Simulation summary

LAK on r²SCAN geometries run on amorphous InGaZnO4, O atom (bonded to 1 In and 2 Ga; to 2 In and 2 Ga without the defect; 2.21 Å from the defect) at an O vacancy (charge +2; the missing O was bonded to 1 In and 2 Ga; nearest metals Ga at 1.9 Å, Ga at 2.2 Å, In at 2.3 Å, Zn at 2.8 Å and Zn at 2.9 Å) (remark: such values missed their lab check; a learned potential made the glass) finished: NQCC C_Q for ¹⁷O = 5.00 MHz